At the ωB97M-V//ωB97X-D3(BJ) level, the gas-phase dissociation Mg(OH)(acac)⁻ → Mg(acac) + OH⁻ (acac: acetylacetonato) (remark: not checked against measurements) shows a dissociation energy D_0 of 3.51 eV.
At the TASK on r²SCAN+rVV10 geometries level, a shorted capacitor of polar (Pca21) HfO2 (111) between Ru(0001) electrodes (6 cation planes thick, hcp Ru strained to fit the film, abrupt single-domain model, polarization counted from cubic fluorite, with 1/2 O removed and 1/2 N added for each outermost cation at its top interface, polarized toward the top interface) (remark: the same calculation in HSE06 missed its lab check) shows an EC − EF at the interface that the polarisation points away from of 2.53 eV, an electron barrier Φe at the interface with positive bound polarization charge of 2.38 eV, a hole Schottky barrier height with polarization pointing away from the interface of 3.28 eV and a Schottky barrier for holes ΦBp (P toward the contact) of 3.43 eV.
At the r2SCAN level, a titanium–vacancy defect pair (Ti_Hf–V_O) in monoclinic hafnia (#14) (3-fold Hf-coordinated O site, mean distance 2.08 Å, total magnetic moment 2 μB for q = 0 and 1 μB for q = -1, metastable configuration for q = -1) (remark: the spin is unsure; the host also self-traps holes; such values missed their lab check) shows a 0 K emission peak width (FWHM) for capture of a VBM hole by the -1 charge state of 0.47 eV.
At the PBEsol level, the band of the antisymmetric Hf-N stretch of N bonded to two C and Hf (mixed with the rock of CH3 bonded to N; one mode per cell) at the reacting site after the step N-H* + Hf(NMe2)4 → N-Hf(NMe2)3* + HNMe2 on β-Si3N4(0001) with 6.0 NH2/nm² and 6.0 NH/nm² (slab model with a cell area of 1.5 nm²) (remark: such values missed their lab check in r2SCAN+rVV10; the product may have lower forms; less sure, as it couples to atoms that were held) shows a wave number (harmonic) of 504 cm⁻¹.
According to ωB97M-V/SMD//B3LYP-D4, the wet-etch step cleaving the Ge-H bond of Ge(SiH3)3-H (SiGe cluster model) with HF2⁻ and NH4⁺ in water (direct reaction with 1 M pre-associated etchant without forming an adduct, 3 extra explicit solvent waters) (remark: this method missed its lab check) has a Gibbs energy change ΔG for forming the prereaction complex from the separated reactants at 25 °C of 25.1 kJ/mol, a Gibbs energy of the transition state relative to the separated reactants (2 Ge-F bonds form, Ge-H breaks and H transfer, 25 °C) of 135.4 kJ/mol and a product-complex free energy at 25 °C, referenced to the free reactants of 19.3 kJ/mol.
According to RPBE+D4, W on Sc sites at the coincidence-matched interface of bilayer graphene with Al3Sc(111) (one solute in every 0.87 nm², 3:16 surface cells coincident, 30° twist, graphene lattice strained by 1.8% and 1.8%) (remark: the same calculation in r2SCAN missed its lab check; an idealized interface, with no sites tried inside the graphene) has a change in ideal work of separation per segregant atom, Rice-Wang thermodynamic model, segregant on the Al3Sc fracture surface (negative if embrittling) of 0.07 eV.
At the HSE06 level, As_Sn defect in a free-standing 1T-SnSe2 monolayer shows a most stable charge state for EF at midgap of 0.00 e, a maximum stable defect charge q_max of 1 e and a most negative stable charge state of -1 e.
According to transition-state theory on ωB97M-V//r²SCAN+rVV10, the etch step CHF3(g) → CHF2 (on 1 P) + F (on 1 In) (CHF3 breaking its C-F bond) on bare (110) facet of InP (in-plane supercell area: 1.47 nm2) (remark: not checked against measurements) has a common logarithm of the reaction frequency per free site in s⁻¹ at 25 °C, gas supplied at 1 Torr of -17.6, a common logarithm of the reaction frequency per free site in s⁻¹ at 250 °C, gas supplied at 1 Torr of -9.3, a common logarithm of the reaction frequency per free site in s⁻¹ at 600 °C, gas supplied at 1 Torr of -4.6, a log10 k (k in s⁻¹) at 25 °C, starting from the adsorbed state of -13.0, a log10 k (k in s⁻¹) at 250 °C, starting from the adsorbed state of -2.5 and a log10 k (k in s⁻¹) at 600 °C, starting from the adsorbed state of 3.2.